{"compound": "one He atom on free-standing monolayer 1H-MoS2 with two S vacancies, one in each face and as close as they can be", "method": "r2SCAN+rVV10", "remark": "r2SCAN+rVV10 missed its lab check on the few such cases measured; bonds of the sheet break open", "relative energy of the membrane-crossing TS (free gas + sheet = 0) [eV]": 4.02, "permeation barrier height E(TS) − E(physisorbed) [eV]": 4.04}